## BaLa2Pt (R-3m), (11-20) surface, 6.3 Å film
HISS results
work function Φ: 2.68 eV

## BaMnRhP2 (I-4m2)
HSEsol results
electronic density of states near the Fermi level (within about 0.4 eV): 0.338 states/eV per atom

## calcium monophosphide (P-62m), Sn(P) (site 1 of 2), 1 in 18
r2SCAN results
remark: doubtful
substitution energy E_sub: 2.31 eV

## Cd5OS4 (I-4m2)
r2SCAN results
atomic volume: 23.1 Å3/atom

## CsBiSTe (R3m), (11-20) facet, 8.7 Å film
PBEsol results
electron affinity (EA): 2.53 eV

## Y2Cu7Al (P-4m2), Fe substituting for Cu (site 2 of 5), 1 in 28
PBEsol results
substitution energy E_sub: 0.70 eV

## TaW8 (I4/mmm), Ta(W)× (next to 8 W), 27-atom cell
HISS results
remark: doubtful
electronic density of states near the Fermi level (within about 0.4 eV): 0.272 states/eV per atom

## monoclinic zirconia, Rh(Zr), 1 in 8
MACE-MPA-0 (machine-learned potential) results
substitution energy E_sub: 9.00 eV